NiAl in Pm-3m, Ti-O pair (Ti on Al's site and O off-centre on a vacant Ni site), CsCl type structure, 108-site supercell, 4.50 Å apart, on lattice sites 4.75 Å apart, sharing no host neighbours, O beside 4 Al and 1 Ni; DFT (r2SCAN); change in relaxation volume upon pair formation: 0.1 Å³; largest shift in position of any host atom: 0.29 Å; QTAIM atomic charge q(Ti): 1.38 e; shortest titanium-nickel distance: 2.45 Å; displacement of Ti from the ideal lattice site: 0.02 Å; QTAIM atomic charge q(O): -1.72 e
amorphous In-Ga-O with In:Ga = 1:5, Ga atom (neighbours O at 1.91, 1.96, 1.98 and 2.05 Å; H at 1.58 Å; nearest metal Ga at 2.91 Å; 1.58 Å from the defect) at an O vacancy with one H 2.2 Å away (charge -1; as H on metal; the missing O was bonded to 3 Ga; the metals nearest to the vacant site are Ga at 1.5 Å, Ga at 1.6 Å, Ga at 2.2 Å, In at 3.2 Å and Ga at 3.4 Å); LAK on r2SCAN geometries (remark: such values missed their lab check; a learned potential made the glass; metals trap two of the electrons, and in HSE06 such forms are almost never as stable as charge +1); gallium-71 quadrupolar coupling C_Q: -26.3 MHz; electric field gradient asymmetry parameter: 0.54
bare buckled-dimer Ge(100)-p(2×2) + Br (6.3 nm⁻²), recoil ejection of GeBr from the surface, individual trajectory after a 7.012 eV surface-normal kick toward the vacuum on GeBr as a whole, linked to the slab by 3 Ge–Ge bonds, its Ge located 2.18 Å below the uppermost atom, 1.28 nm² cell at 0 K; r2SCAN molecular dynamics; magnetisation integrated within the GeBr group's atomic spheres at t = 190.74 fs: 0.00 Bohr magnetons; magnetisation integrated within the GeBr group's atomic spheres at t = 240.33 fs: 0.29 Bohr magnetons; magnetisation integrated within the GeBr group's atomic spheres at t = 295.15 fs: 0.25 Bohr magnetons
TaN in P-62m, I migration by the interstitial mechanism, at rest I takes a site of N and pushes that atom out, in the fastest direction, along [001]; RPBE + harmonic transition-state theory on rescaled r2SCAN geometries and vibrations (remark: not checked against measurements; the small cell strains the interstitial, raising its energy; the small cell strains the saddle, raising its energy; one saddle of the network is mostly a move of host atoms, with an assumed prefactor; a lower path may have been missed; most of the impurity would be trapped at vacancies, so a measured diffusivity would be lower); log₁₀ D (D in m²/s) at 100 °C: -56.7; log₁₀ D (D in m²/s) at 400 °C: -34.5; log₁₀ D (D in m²/s) at 800 °C: -24.3; apparent activation energy of the diffusion coefficient at 400 °C: 3.68 eV; log10 of the diffusion pre-exponential factor D_0 (m²/s) at 400 °C: -7.0
isolated Ag_ad on Pt(111) (biaxial tension, ε = 1.5%); r2SCAN+rVV10 (remark: this method missed its lab check on metal adatoms; the slab's magnetism may be an artefact); adatom adsorption energy E_ads (gas-phase atom as zero, negative if bound): -3.085 eV
an extra Ag atom in amorphous Zr2Al2O7, charge +1, mean over cells; r2SCAN+rVV10 on r2SCAN geometries (remark: not checked against measurements; a learned potential made the glass); migration barrier over 10 Å from the lowest-energy site: 2.40 eV
V_O defect in amorphous In-Hf-Zn oxide, In/Hf/Zn = 3/1/2, Fermi energy at E_C, chemical potential set by ½O2; DFT (r2SCAN) (remark: a learned potential made the glass; not checked against measurements); standard deviation of the site-dependent formation energy for the charge state q = +2: 0.58 eV
GaN, In at the Ga position next to a Ga monovacancy, charge 0, spin 3/2, about Cs symmetry, nucleus: In with 4 N at 2.06 to 2.15 Å, part of the defect, 3.22 Å from the atom with the most spin; DD-PBE0 on HSE06 geometries; ¹¹⁵In nuclear quadrupole coupling constant: -148 MHz; Voronoi atomic spin population ρ: -0.002 electrons